First-principles data

## La₂LuAlO₆ (P2₁/c)
GGA-PBEsol results
frequency of the lowest Γ-point optical mode (negative values denote imaginary frequencies): 84.82 cm⁻¹
direction-averaged optical dielectric constant: 4.803
orientationally averaged refractive index in the long-wavelength limit: 2.192

## Pb₄GeS₃Se₂ (I4mm)
LDA results
frequency of the lowest Γ-point optical mode (negative values denote imaginary frequencies): -87.05 cm⁻¹

## HfRuCoSi (F-43m)
HSEsol results
frequency of the lowest Γ-point optical mode (negative values denote imaginary frequencies): 207.2 cm⁻¹

## NbW4RuC6 (P-6m2)
PET-OMat-S (machine-learned potential) results
frequency of the lowest Γ-point optical mode (negative values denote imaginary frequencies): 60.62 cm⁻¹

## Mg3Zn2S3Se2 (R3m), -1.5% uniaxial strain along [1-100]
r²SCAN results
frequency of the lowest Γ-point optical mode (negative values denote imaginary frequencies): 34.04 cm⁻¹

## ZrAgGe₂ (P4/nmm)
MACE-MPA-0 (machine-learned potential) results
frequency of the lowest Γ-point optical mode (negative values denote imaginary frequencies): 69.28 cm⁻¹

## Pb₃HgS₂Se₂ (R3m)
LDA results
frequency of the lowest Γ-point optical mode (negative values denote imaginary frequencies): 42.72 cm⁻¹

## In₂S₃ (Imm2), +2% axial strain in the [100] direction
GGA-PBEsol results
frequency of the lowest Γ-point optical mode (negative values denote imaginary frequencies): 39.87 cm⁻¹

## wurtzite-derived ZnSiN₂, +5.4% [001]/[100] shear strain
r2SCAN+D3(BJ)-ATM results
frequency of the lowest Γ-point optical mode (negative values denote imaginary frequencies): 144.9 cm⁻¹
direction-averaged optical dielectric constant: 4.799
orientationally averaged refractive index in the long-wavelength limit: 2.191
experiment: ZnSiN2 (Pna21): refractive index = 2.179 (film, at 676.4 nm, in the basal plane, TE min guided mode, assumed to be n_x)

## LaSe2 (C2/m)
r²SCAN results
frequency of the lowest Γ-point optical mode (negative values denote imaginary frequencies): 56.68 cm⁻¹
direction-averaged optical dielectric constant: 7.966
orientationally averaged refractive index in the long-wavelength limit: 2.822

## Ag₂InGaSe₂Te₂ (C2), (001)-plane biaxial strain: +3%
PET-OMAD-S+D3(BJ) (machine-learned potential) results
frequency of the lowest Γ-point optical mode (negative values denote imaginary frequencies): 21.13 cm⁻¹

## Ag2ZrCl6 (R-3)
GGA-PBEsol results
frequency of the lowest Γ-point optical mode (negative values denote imaginary frequencies): 36.64 cm⁻¹
direction-averaged optical dielectric constant: 4.425
orientationally averaged refractive index in the long-wavelength limit: 2.104
birefringence Δn (n_e − n_o): 0.084

## MgTiCu₂ (P4/mmm)
PET-OMat-S (machine-learned potential) results
frequency of the lowest Γ-point optical mode (negative values denote imaginary frequencies): 137.0 cm⁻¹

## Si5C3 (R3m), +2% uniaxial strain along [0001]
MACE-MPA-0 (machine-learned potential) results
frequency of the lowest Γ-point optical mode (negative values denote imaginary frequencies): 94.12 cm⁻¹

## CoB (Pnma), (010)-plane biaxial strain: -1.5%
HSE results
frequency of the lowest Γ-point optical mode (negative values denote imaginary frequencies): 199.5 cm⁻¹

## LiAgCl₂ (P-4m2)
GGA-PBEsol results
frequency of the lowest Γ-point optical mode (negative values denote imaginary frequencies): 50.47 cm⁻¹
direction-averaged optical dielectric constant: 3.230
orientationally averaged refractive index in the long-wavelength limit: 1.797
birefringence Δn (n_e − n_o): -0.006